DFT results

| compound | method | remark | result |
|---|---|---|---|
| chalcopyrite MgGeP<sub>2</sub>(100)/cubic BaTe(100) heterojunction | r2SCAN+rVV10 with HSE06 band edges | - | E<sub>v</sub>(MgGeP<sub>2</sub>) - E<sub>v</sub>(BaTe) 0.70 eV; E<sub>c</sub>(MgGeP<sub>2</sub>) - E<sub>c</sub>(BaTe) 0.75 eV |
| SnSe monolayer supported on Ag(100) | r2SCAN+rVV10 | - | W<sub>ad</sub> (unrelaxed) 0.891 J m-2; interface distance d 2.636 Å; work function Φ of the contact 4.284 eV; E<sub>vac</sub>(with sheet) − E<sub>vac</sub>(without sheet) -0.266 eV |
| hexagonal Nb<sub>4</sub>AlC<sub>3</sub>(0001)/monoclinic Y<sub>2</sub>MoO<sub>6</sub>(010) interface | r2SCAN+rVV10 with HSE06 band edges | this method failed a lab check: a barrier's change between two metals on one substrate | n-type SBH 0.37 eV; p-type SBH 2.96 eV |
| ZrS<sub>2</sub> monolayer supported on As(0001) | r2SCAN+rVV10 with HSE06 band edges | this method failed a lab check: a barrier's change between two contacts, against spectra | n-type SBH 0.277 eV; p-type SBH 1.709 eV |